Calculated properties

1. Nd4PoTe5 (space group Pmc2_1, no. 26): HSE06 (remark: 4f levels left out) theoretical band gap 0.4 eV
2. CaY2S4 (space group Fd-3m): HSE06 theoretical band gap 3.5 eV
3. AlBF6 (space group Fm-3m): HSE06 theoretical band gap 9.8 eV
4. Cd2TeS (space group R3m): r²SCAN+rVV10 theoretical band gap 0.4 eV